Calculated properties

Within LAK, Si3C5 (space group P-43m) is found to have a formation energy of 0.15 eV/atom. PtPd7Si4 (space group Pmm2, no. 25) (at the lattice parameters of PtNi7Si4) was studied in GGA-PBEsol, where its DOS within ~0.4 eV of EF equals 0.333 states/eV per atom.